At the r2SCAN+rVV10//rev-vdW-DF2 level, the cleavage of CH3CH2CH2CH2* into CH3CH2CH2CH* and H* on the Al/Cu-terminated (101) surface of θ-phase CuAl2 (remark: the same calculation in rev-vdW-DF2 missed its lab check) shows an activation energy (Ea) relative to the adsorbed reactant state of 1.26 eV.

At the r2SCAN level, bromine-doped P6₃mc ZnO with 1.39% substitution on the oxygen sublattice (5.9×10²⁰ dopant atoms/cm³) (non-SOC calculation, ordered array of neutral impurities, host at its undoped r2SCAN lattice constants) (remark: not checked against measurements) shows a doping-induced shift of the lowest sublevel of the split valence band edge of -0.238 eV, a SW of the lowest VBM sublevel of 8 %, an energy shift upon doping of the second-lowest component of the split valence band maximum of 0.020 eV and a weight of the second-lowest split VBM level in the spectral function of 87 %.

According to PBEsol on rescaled r2SCAN geometries, a free-standing 0.96 nm diameter [111] nanowire of AlOs (Pm-3m, cubic) (28 atoms/cell, cell formula Al14Os14) (remark: this method missed its lab check on elements' work functions) has a work function Φ of 4.93 eV.

According to HSE06 on r2SCAN geometries, an O atom (bonded to 2 In and 2 Zn; 2.54 Å from the defect) at interstitial H (charge +1; as a hydroxyl; nearest metals Zn at 2.4 Å, Zn at 2.5 Å, Zn at 2.5 Å, In at 2.6 Å and In at 2.7 Å) in amorphous mixed oxide of indium, gallium and zinc in the atomic proportions 5:1:3 (remark: such values missed their lab check; a learned potential made the glass; the structure isn't a minimum in HSE06; includes a lasting rearrangement of the glass) has a ¹⁷O quadrupolar coupling constant C_Q of 2.78 MHz.

At the rev-vdW-DF2 on r2SCAN+rVV10 geometries level, the reaction La-O + CH3OH → La-OCH3 + H-O of one molecule with one La-O bond in amorphous La2Si2O7 (mean over 3 typical bonds) (remark: the same calculation in r2SCAN+rVV10 missed its lab check on reaction energies; a learned potential made the glass; the search is unsure in glasses with a metal) shows a reaction energy relative to the gas-phase molecule and the pristine glass (negative = exothermic) of 1.26 eV.

According to LAK on r2SCAN geometries, an O atom (bonded to 1 Ga and 3 Zn; to 2 Ga and 2 Zn without the defect; 1.87 Å from the defect) at an O vacancy (charge +2; the missing O was bonded to 4 Zn; nearest metals Zn at 1.9 Å, Zn at 2.1 Å, Zn at 2.4 Å, Zn at 3.0 Å and Zn at 3.3 Å) in amorphous gallium-zinc oxide (1:2 Ga:Zn) (remark: such values missed their lab check; a learned potential made the glass; the sign means little, as η is near 1) has a ¹⁷O quadrupolar coupling constant C_Q of -2.57 MHz.

At the HSE06-D3(BJ)//r2SCAN+rVV10 with a ωB97M-V cluster correction level, the etch step (*Si)3SiF + NF3(g) → (*Si)2SiF2 + *Si(NF2) (NF3 breaking the Si-Si back bond) on Si(111), with one F on each top Si atom (1.15 nm² cell) (remark: not checked against measurements) shows an E_ads before reaction (negative = bound) of -0.12 eV.

According to rev-vdW-DF2, the elementary step CH3CH2I* + * → C2H5* + I* on Pt(111) (remark: this method missed its lab check; further bonds break past the saddle) has an activation energy (Ea) relative to the adsorbed reactant state of 0.26 eV and a transition-state level on the energy profile, with the gas-phase reactant as zero of -0.95 eV.

According to r2SCAN, an O atom (bonded to 1 In and 2 Ga; 2.90 Å from the defect) at an O vacancy (charge 0; the missing O was bonded to 1 In and 2 Ga; nearest metals Ga at 1.5 Å, In at 1.8 Å, Ga at 2.3 Å, Ga at 3.2 Å and Ga at 3.4 Å) in amorphous indium-gallium oxide (1:5 In:Ga) (remark: such values missed their lab check; a learned potential made the glass) has a ¹⁷O quadrupolar coupling constant C_Q of 5.03 MHz and an EFG asymmetry parameter η of 0.41.

At the r2SCAN+rVV10 level, polar orthorhombic (Pca21) HfO2 with Si on 6.25% of the cation sites and Ti on 6.25% of the cation sites (zero external stress, one Hf28Si2Ti2O64 SQS supercell, one domain, index 1 for the long axis and 3 for the polar axis, pointing along P relative to fluorite) (remark: not checked against measurements; the polar phase is strongly distorted) shows a piezoelectric modulus e33 of -2.40 C/m2, a piezoelectric modulus e31 of -2.69 C/m2, a piezoelectric modulus e32 of -1.16 C/m2, a piezoelectric modulus e15 of -0.35 C/m2 and a piezoelectric modulus e24 of 0.67 C/m2.

According to RPBE//rev-vdW-DF2, PtF6 on Si-terminated PtSi(011) (cell axes b < a < c) pre-covered with 17.7 Pt/nm² (A = 1.58 nm²) (remark: the same calculation in rev-vdW-DF2 missed its lab check on clean surfaces; an adsorbed state may be short-lived; it may split as it lands) has a shift in adsorption energy vs. the clean surface (positive if weaker) of 2.83 eV.

At the transition-state theory on ωB97M-V//r2SCAN+rVV10 with a CCSD(T) cluster correction level, the reaction H(g) + SiH2Cl* → SiH2* + HCl(g) (abstraction by a radical) at a surface C atom on diamond (111) (H-terminated apart from the reacting site) (with an H-terminated C neighbour, 0.88 nm² supercell) (remark: r2SCAN+rVV10 missed its lab check on barriers) shows a log rate (base 10, s⁻¹ per free site) with the gas at 1 Torr as the initial state, at 700 °C of 1.9, a log rate (base 10, s⁻¹ per free site) with the gas at 1 Torr as the initial state, at 900 °C of 2.5 and a log rate (base 10, s⁻¹ per free site) with the gas at 1 Torr as the initial state, at 1100 °C of 3.0.